| crystal | system | functional | La-H distance (min.) [Å] | La-O distance (min.) [Å] |
|---|---|---|---|---|
| gaseous LaH(OEt)2⁺ | doublet, rearranged, cation of: diethoxohydridolanthanum | ωB97X-D3(BJ) | 3.197 | 2.076 |